PET-MAD-S 1.6 (machine-learned potential) run on Sr3Cd2Sn2 (Immm) finished: mean atomic volume = 33.1 A^3/atom
HISS run on NiAuSn6 (R-3) finished: mean atomic volume = 23.6 A^3/atom
MACE-MPA-0 (machine-learned potential) run on Bi1 O9 Pb2 Sc1 Sn2 (Cmmm) finished: mean atomic volume = 13.9 A^3/atom
HISS run on Co2 Nb2 Ti1 W1 (I4mm), -1.5% biaxial strain in the (001) plane finished: mean atomic volume = 14.3 A^3/atom